alpha-gallium mononitride, B_N center, charge state +4, off-site B (interstitial–vacancy-like), free-carrier scattering neglected, defect concentration 1×10²⁰ cm⁻³ by HSE06 (partly with r²SCAN force constants) + T-matrix and Boltzmann transport (remark: the same calculation in r2SCAN missed its lab check on dopants that give free carriers; the defect's scattering is probably a little low; from a small supercell, whose images affect the defect strongly; the force constants are rough) -> average defect scattering rate of 1 THz phonons from the force-constant difference alone 0.72 ns⁻¹, average defect scattering rate of 1.5 THz phonons from the force-constant difference alone 6.4 ns⁻¹, average defect scattering rate of 2 THz phonons from the force-constant difference alone 89 ns⁻¹, average defect scattering rate of 3 THz phonons from the force-constant difference alone 220 ns⁻¹, average defect scattering rate of 4 THz phonons from the force-constant difference alone 140 ns⁻¹, average defect scattering rate of 6 THz phonons from the force-constant difference alone 180 ns⁻¹
AlH(CH3) adsorbed on Al-terminated θ-CuAl2(001) by rev-vdW-DF2 (remark: this method missed its lab check) -> formation energy relative to Al(s) and CH4(g) 0.00 eV
zincblende gallium(III) antimonide (F-43m), Sn_Ga center, N_defect = 1e20 cm^-3, charge state +1, free-carrier scattering omitted by PBEsol (partly with r²SCAN force constants) + T-matrix and Boltzmann transport (remark: the same calculation in r2SCAN missed its lab check on dopants that give free carriers; the defect's scattering is probably a little low; the host's gap nearly or wholly closes in this functional) -> lattice thermal conductivity at 300 K with a boundary scattering length of 20 nm 3.77 W/m·K, lattice thermal conductivity at 300 K with a boundary scattering length of 100 nm 8.03 W/m·K, lattice thermal conductivity at 300 K with a boundary scattering length of 1000 nm 15.6 W/m·K
InGaZnO4 in the amorphous phase, Zn atom (bonded to 4 O; 2.64 Å from the defect) at an O vacancy (charge 0; the missing O was bonded to 1 Ga and 3 Zn; nearest metals Zn at 1.7 Å, Zn at 1.8 Å, Ga at 1.8 Å, Zn at 2.6 Å and In at 3.4 Å) by LAK on r²SCAN geometries (remark: such values missed their lab check; a learned potential made the glass) -> C_Q(⁶⁷Zn) -23.1 MHz
β-trisilicon tetranitride, Si_N-Vac_N associate, charge -3, spin 1/2, on the N site with 3 Si at a mean 1.74 Å and the N site with 3 Si at a mean 1.74 Å, about C1 symmetry, nucleus: Si with 3 N at 1.74 to 1.79 Å and 1 Si at 2.20 Å, 4.74 Å from the atom with the most spin by DD-PBE0 on HSE06 geometries (remark: the isotropic part lacks core polarization) -> ²⁹Si Fermi contact term -111 MHz, anisotropic ²⁹Si hyperfine constant b (A∥ = a + 2b) -4.48 MHz
gas-phase dissociative ionization e⁻ + Mo(CO)4(PMe3) → Mo(CO)3(PMe3) + CO⁺ + 2 e⁻ by PBE0-D3(BJ)//ωB97X-D3(BJ) (remark: not checked against measurements) -> thermochemical threshold Eth(0 K) 15.75 eV
Rh (Fm-3m) by PBEsol on rescaled r²SCAN geometries (remark: not checked against measurements) -> bulk ballistic G/A along [1-10] (T = 300 K) 2.33 ×10¹⁵ S/m²
a-InGaO (In:Ga = 1:1), O atom (neighbours Ga at 1.88 Å (which has 5 O), Ga at 1.89 Å (4 O), In at 2.17 Å (5 O)), non-defective cell, melt-quench realization 1 by DFT-r2SCAN (remark: not checked against measurements; a learned potential made the glass) -> initial-state O 1s core-level binding energy shift relative to the O average in the defect-free film -0.13 eV
Si3Ge (P-4m2) with Ga on 6.25% of the Ge sites (7.5×10²⁰ cm⁻³), ordered alloy, periodic array of neutral dopants, at the undoped r2SCAN lattice, no spin-orbit coupling by DFT-r2SCAN (remark: not checked against measurements) -> depth of the Fermi level below the VBM 0.276 eV, EC − EF 0.792 eV
a-InGaO (In:Ga = 3:1), In atom (with a share of the trapped electrons; neighbours O at 2.10, 2.13, 2.21 and 2.21 Å; nearest metal In at 3.11 Å; 4.67 Å from the defect) at interstitial H (charge -1; as a hydroxyl; nearest metals In at 2.5 Å, In at 2.5 Å, In at 2.8 Å, In at 3.0 Å and In at 3.1 Å) by HSE06 on r²SCAN geometries (remark: such values missed their lab check, which had only other elements; a learned potential made the glass; it may ionize in a larger cell; metals trap two of the electrons, and in HSE06 such forms are almost never as stable as charge +1; includes a lasting rearrangement of the glass) -> C_Q(¹¹⁵In) 201 MHz, η (EFG) 0.54
freestanding (100)-oriented antipolar Pbca HfO2 thin film with a thickness of 6 cation layers, indexed with a = 10.0 Å, b = 5.2 Å, c = 5.0 Å, coverage of 2 NH3 per 26 Å² on each surface by r²SCAN+rVV10 (remark: not checked against measurements) -> average Bader charge on the cations of cation plane 1, counting inwards from the surface (mean of the two sides) 2.63 e, average Bader charge on the cations of cation plane 2, counting inwards from the surface (mean of the two sides) 2.66 e, average Bader charge on the cations of cation plane 3, counting inwards from the surface (mean of the two sides) 2.66 e
beta-gallia, oxygen monovacancy (V_O), four-coordinate oxygen site, q = 0 by PBEsol (partly with r²SCAN force constants) + T-matrix (remark: not checked against measurements; a lower structure may have been missed; this charge state may not be the stable one) -> phonon-scattering resonance frequency f_res 2.0 THz
the aqueous oxidation of the Si-Si bond of SiH2(OH)-Si(OH)3 (a cluster model of silicon) by HO2⁻, 3 further explicit waters, etchant at 1 mol/L, multistep oxidation by ωB97M-V/C-PCM//B3LYP-D4 (remark: this method missed its lab check; the change with temperature is unreliable) -> log₁₀(k_TST/s⁻¹) per bond (80 °C, [etchant] = 1 M) 7.9
Si0.5Ge0.5(100)-2×1 with 1 ML of H (one on every dimer atom), surface Si atom (bonded to H, Si and Ge, and to C of the adsorbate; level with the adsorbate-free surface's top heavy atom) beside reacted AlEt3 (split into C4H10Al (on Ge) and C2H5 (on Si)), surface coverage 0.82 nm⁻² by PBEsol ΔSCF on r²SCAN+rVV10 geometries (remark: its lab check passed, but had no case like this; one random arrangement of the alloy; other products may be lower) -> silicon 2p3/2 ionisation energy referred to the adsorbate-free surface's vacuum level after calibration against a single measured line 104.48 eV, binding energy offset of the silicon 2p3/2 photoemission peak from the substrate's own peak 0.40 eV
anatase TiO2 with 2 In for Ti and 1 O vacancy in 12 formula units, lowest arrangement found, stress-free, space group P1, the ideal anatase cell's axes a ≤ b, single domain at 0 K and fixed strain by DFT (LDA) (remark: the same calculation in r2SCAN+rVV10 missed its lab check) -> lowest principal static k-value 21.4, intermediate principal value of the static permittivity tensor 35.5, maximum static dielectric eigenvalue ε_max 43.8
gaseous ethylbenzene (PhEt), C atom (bonded to 3 C), isolated molecule by PBEsol ΔSCF on r²SCAN+rVV10 geometries -> C 1s photoelectron peak position on a vacuum-referenced binding-energy scale calibrated with one experimental line 290.33 eV, ΔEB(C 1s) relative to C bound to 4 H in CH4(g) -0.51 eV
gas-phase dissociative ionization e⁻ + SiH2(iBu) → SiH(iBu) + H⁺ + 2 e⁻ by ωB97M-V//ωB97X-D3(BJ) (remark: not checked against measurements) -> thermochemical threshold Eth(0 K) 16.19 eV
diamond cubic elemental silicon, Zn_Si-Zn_Si associate, -1 charge state, S = 1/2, approximate C2h symmetry by DFT-HSE06 (remark: probably depends on the cell's size) -> spin population summed over all Si atoms 0.88 electrons, spin population summed over all Zn atoms 0.12 electrons
the reaction CH3CHCHC* → CH2CHCHC* + H* on Al-terminated RuAl(100) by rev-vdW-DF2 (remark: this method missed its lab check; the barrier may be too low, as DFT didn't follow the whole path) -> activation energy from the adsorbed reactant 1.27 eV
h-boron nitride, Vac_B-H_i associate, at the measured lattice, charge -1, spin 1/2, about C2v symmetry, nucleus: N with 2 B at 1.39 to 1.41 Å, with the most spin, mean of 2 alike by DFT-HSE06 -> ¹⁴N principal hyperfine coupling constant (smallest in magnitude) 58.6 MHz, ¹⁴N principal hyperfine coupling constant (middle by magnitude) 61.4 MHz, largest-magnitude principal value of the ¹⁴N hyperfine tensor 126 MHz, core-polarization correction to the ¹⁴N Fermi-contact hyperfine coupling -21.8 MHz
W(110) with a terrace F density of 3.5 per nm², etch step *WOF2 + *F → WOF3(g) (the W is an adatom, and takes F from the terrace), lateral cell area of 1.13 nm² by r²SCAN+rVV10 (remark: the open-shell product is less sure) -> ΔZPE of reaction with the products at infinite separation -0.02 eV
splitting of adsorbed CH3I into adsorbed CH3 and one iodine adatom on the silicon-terminated (10-11) plane of hexagonal MoSi2 by optB88-vdW//rev-vdW-DF2 (remark: the same calculation in rev-vdW-DF2 missed its lab check) -> activation energy from the adsorbed reactant 0.62 eV, transition-state energy relative to the gas-phase reactant 0.07 eV
aqueous conversion of [Pb(C2H6O7P2)(H2O)3] (roughly square pyramidal, singlet, ligand bound by 2 phosphoryl O, protonated at alcohol O and phosphoryl O ×2) to [Pb(C2H6O7P2)(H2O)2] (seesaw, singlet, ligand bound by 2 phosphoryl O, protonated at alcohol O and phosphoryl O ×2), balanced by liquid water; ligand, in any protonation state: 1-hydroxyethane-1,1-diphosphonate by LC-ωPBE-D3(BJ)/SMD//B3LYP-D4 with no outer waters (remark: not checked against measurements) -> standard Gibbs free energy change at 25 °C -10.6 kJ/mol
free pair of neutral strontium and tellurium atoms, lowest-lying state found, measured from the free-atom dissociation limit by scalar-relativistic CCSD(T) (remark: not checked against measurements) -> E_int at R = 0.4 Å 5450.4 eV, E_int at R = 0.45 Å 3878.4 eV, E_int at R = 0.5 Å 2862.2 eV, E_int at R = 0.6 Å 1667.4 eV, E_int at R = 0.7 Å 1001.4 eV, E_int at R = 0.8 Å 606.3 eV
gold (Au) (Fm-3m), freestanding 0.41-nm-thick (100)-oriented thin film, number of atomic layers N = 2 by PBEsol + non-self-consistent spin-orbit coupling on rescaled r²SCAN geometries -> electronic density of states at the Fermi energy, N(EF) 0.351 states/(eV atom)
adsorbed COS on bare Mo(110), coverage 0.89 per nm², reacted: split into CO (on Mo) and S (on Mo), 1 S-C bond opened by vdW-DF2 (remark: the same calculation in r2SCAN+rVV10 missed its lab check; other products may be lower) -> reaction energy for chemisorption from the gas, with reaction at the surface (negative = exothermic) -3.67 eV
dissociative electron ionisation of an isolated SOF4 molecule into SOF3⁺, atomic fluorine and 2 outgoing electrons by B2GP-PLYP-D3(BJ)//ωB97X-D3(BJ) (remark: not checked against measurements) -> thermochemical threshold Eth(0 K) 12.26 eV
baddeleyite (zirconium oxide), C_O-Vac_O associate, charge +1, spin 1/2, on the O site with 4 Zr at a mean 2.21 Å and the O site with 3 Zr at a mean 2.09 Å, about C1 symmetry, nucleus: O with 4 Zr at 2.14 to 2.34 Å, 2.67 Å from the atom with the most spin by r²SCAN on HSE06 geometries (remark: this charge is never the stable one) -> ¹⁷O quadrupole coupling constant -0.92 MHz, N↑ − N↓ in the atom's Voronoi cell 0.065 electrons
an isolated pair of neutral Pd and Cd atoms, lowest electronic state found, relative to the separate atoms by scalar-relativistic r²SCAN (remark: not checked against measurements) -> E_int at R = 0.8 Å 603.0 eV, E_int at R = 0.9 Å 374.4 eV, E_int at R = 1 Å 241.0 eV, E_int at R = 1.1 Å 157.3 eV, E_int at R = 1.2 Å 103.0 eV, E_int at R = 1.3 Å 67.25 eV
surface reaction AlHCl2_ads → AlHCl_ads + Cl_ads on IrAl(110), Al/Ir termination by harmonic transition-state theory on rev-vdW-DF2 (remark: this method missed its lab check on barriers) -> base-10 logarithm of the reactive sticking coefficient at 300 °C 0.0
gas-phase dissociation HfCl(NMe2) → HfCl + NMe2 by PBE0-D3(BJ)//ωB97X-D3(BJ) (remark: not checked against measurements; the spin-orbit correction may lower a closed shell slightly too much) -> BDE at 0 K 4.00 eV
gaseous Al(SH)3, name: tris(sulfanyl)aluminium by B2GP-PLYP-D3(BJ)//ωB97X-D3(BJ) (remark: not checked against measurements) -> vertical ionization potential 9.90 eV, ionization energy (adiabatic) 9.42 eV, adiabatic electron affinity 0.78 eV, vertical detachment energy of the anion 1.98 eV